formula & functional & Ti-L bond length in the reactant (L = leaving ligand, bound through F) [Å] & Wiberg-Mayer bond order to the leaving group (total) & reciprocal of the compliance constant of the bond that breaks [N/m] & atoms-in-molecules (AIM) charge on the leaving ligand in the reactant [e] & non-ZPE-corrected dissociation energy to fragments in their unrelaxed geometries [kJ/mol] \\
\hline
the gas-phase reaction TiF(OMe)3 → Ti(OMe)3 + F & PBE0-D3(BJ) & 1.785 & 0.77 & 388 & -0.69 & 603 \\